freestanding (101)-oriented HfO₂ thin film 7 cation layers thick, cut from the ferroelectric orthorhombic Pca2_1 phase, without surface passivation, polar axis along [001] / one-shot HSE06 on r2SCAN+rVV10 orbitals and geometries (remark: this method missed its lab check; it may have no barrier to the lower form; only metastable; the k-mesh can miss a band edge) / E_vac − E_VBM(bulk) at the positive polar surface: 6.38 eV / ionisation potential from the bulk valence band maximum at the negatively polarised face: 8.68 eV
C2/m β-Ga₂O₃ as a free-standing (100) film of 2 cation layers, indices in the a, b, c = 12.2, 3.0, 5.8 Å setting, adsorbate-free / one-shot HSE06 on r2SCAN+rVV10 orbitals and geometries (remark: not checked against measurements; the k-mesh can miss a band edge) / VBM depth below the mean vacuum level of the two faces: 8.18 eV / mean of the top- and bottom-surface EAs: 4.20 eV / computed band gap Eg (counting any surface states): 3.99 eV
a free-standing (011) film of 4 cation layers cut from polar orthorhombic (Pca21) ZrO2, polar axis c, with 1 × (OH⁻ added on the positive face and H⁺ added on the negative face) per 38 Å² cell / one-shot HSE06 on r2SCAN+rVV10 orbitals and geometries (remark: this method missed its lab check; sensitive to the arrangement of H; the k-mesh can miss a band edge) / E_vac − E_VBM(bulk) at the positive polar surface: 7.91 eV / ionisation potential from the bulk valence band maximum at the negatively polarised face: 6.86 eV
a free-standing (001) film of 6 cation layers cut from monoclinic (P21/c) HfO2, 2×1 cell, bare, doped with 1 Ti for Hf per 53 Å² cell, dopants in the second cation layer / r2SCAN+rVV10 (remark: not checked against measurements; the k-mesh can miss a band edge) / dopant-side surface ionization potential: 7.40 eV / ionization energy at the surface far from the dopants: 7.40 eV / electron affinity (E_vac − EC), near-dopant face: 4.14 eV / electron affinity of the far surface: 4.15 eV / computed band gap Eg (counting any surface states): 3.26 eV
unsupported 8-cation-layer Hf₀.₅Zr₀.₅O₂ (112) slab cleaved from the tetragonal P42/nmc phase, Miller indices referred to a 3.6 × 3.6 × 5.2 Å cell, alternating Hf and Zr planes, 3 NH₃ adsorbed per 37 Å² cell on each surface / r2SCAN+rVV10 (remark: the same calculation in HSE06 missed its lab check; it may have no barrier to the lower form; some molecules are loosely bound and turn easily; sensitive to the arrangement of H; only metastable; the k-mesh can miss a band edge) / ionization energy (IE) from the bulk VBM to the mean vacuum level of the two faces: 5.17 eV
substrate-free brookite-type TiO₂ film ((001) orientation, 6 cation layers), orientation given for a 9.2 × 5.4 × 5.1 Å bulk cell, each surface carrying 5 adsorbed HF per 50 Å² / one-shot HSE06 on r2SCAN+rVV10 orbitals and geometries (remark: this method missed its lab check; some molecules are loosely bound and turn easily; sensitive to the arrangement of H; the k-mesh can miss a band edge) / ionization energy (IE) from the bulk VBM to the mean vacuum level of the two faces: 8.39 eV
a free-standing (100) film of 6 cation layers cut from cubic (fluorite, Fm-3m) CeO2, bare / one-shot HSE06 on r2SCAN+rVV10 orbitals and geometries (remark: not checked against measurements; the k-mesh can miss a band edge) / VBM depth below the mean vacuum level of the two faces: 7.77 eV
a free-standing (110) film of 10 cation layers cut from rock salt (Fm-3m) MgO, bare / r2SCAN+rVV10 (remark: the same calculation in HSE06 missed its lab check; the k-mesh can miss a band edge) / ionization energy (IE) from the bulk VBM to the mean vacuum level of the two faces: 5.81 eV